Simulation summary

[SevenNet-l3i5 (machine-learned potential)] Pd2Si3 (P-3m1) (remark: doubtful: it relaxed to a cell whose proportions differ from the given one's by over 8%): atomic volume = 15.9 Å3/atom
[PBEsol] YAgGe (#189), uniaxially strained by -2% along [112̄0]: atomic volume = 19.7 Å3/atom
[PBE0@PBE] defect chalcopyrite CdIn₂Se₄ (#82): computed band-gap energy = 2.31 eV; vs measured: band gap 1.3 eV (β, indirect, absorption edge)
[PBE] cubic CaTiO3 (Pm-3m): cell length a = 3.886 Å, theoretical density = 3.848 g/cm3, average nearest-neighbour interatomic distance = 2.104 Å; vs measured: a = 3.81 Å (perovskite (E2_1), indexed as cubic perovskite type); CaTiO3 (perovskite, Pnma): density 3.98 g/cm³
[HSE03] Ti4Cr3N7 (C2/m): maximum spin magnetic moment on a single atom = 2.740 μ_B
[PBE] InGaN2 (R-3m), on the lattice of InAlN2: average nearest-neighbour interatomic distance = 2.171 Å, average Ga-site bond length (6 nearest neighbors) = 2.135 Å
[r2SCAN] stannite Cu₂ZnSnS₄, uniaxially strained by +1.6% along [001]: total energy per atom referenced to zero strain = 0.844 meV atom⁻¹, σ (uniaxial, tension positive) = 0.909 GPa
[LDA] CdAl₂HfO₆ (#164), biaxial ε_∥ = +1.5%, (0001) plane: total energy per atom referenced to zero strain = 3.576 meV atom⁻¹, mean in-plane stress (negative in compression) = 3.628 GPa
[r2SCAN] MoGeSi (#107): total density of states (TDOS) at E_F = 0.075 states/eV per atom
[PW91] YSc₂In₃N₆ (#12), ε_biax = +1.5% in the (010) plane, all other strains zero (remark: doubtful): hole effective mass (harmonic mean over directions) = 0.573 m0
[revTPSS] CoAg (#187): total magnetic moment per atom = 0.89 μB/atom
[EAM (force field)] PdNi₂ (#15), ε_biax = +1.6% in the (010) plane, all other strains zero: total energy per atom referenced to zero strain = 6.300 meV atom⁻¹, mean in-plane stress (negative in compression) = 4.835 GPa